SrZn2 (#227)
functional: r2SCAN
total magnetic moment per atom: 0.00 μB/atom

K2TaSbO6 (#225)
functional: PBE
total magnetic moment per atom: 0.00 μB/atom